Al6AgCuLa6Si4 in P-62m; TM; density of states within about 0.4 eV of the Fermi energy: 0.465 states/eV per atom